Calculated properties

formula; symmetry; case; theory; result
Al1 Ca1 S1 Sb1; R3m, rhombohedral; -; PBEsol; formation energy from the elements -0.97 eV/atom
BiSbS4; P1; P1 order with 60% unlike pairs; HSE06+D3; atomic volume 24.4 Å3/atom
Ag3 Hf1 Zr2; I4/mmm, tetragonal; -; r2SCAN; "mass density 9.743 g/cc; avg. NN distance rNN 3.004 angstrom; a 4.255 angstrom; lattice constant c 25.78 angstrom; average distance from the Ag site to its 8 nearest neighbors 3.009 angstrom"
CrAs2; P-6m2; -; vdW-DF3-opt1; bulk modulus B0 106 GPa